cubic Sr$_{2}$RuAlO$_{6}$ (space group Fm$\bar{3}$m, #225), +1% biaxial strain in the (001) plane / r²SCAN (remark: not the ground state) / lowest zone-center optical phonon frequency (negative if imaginary) -43.65 cm^-1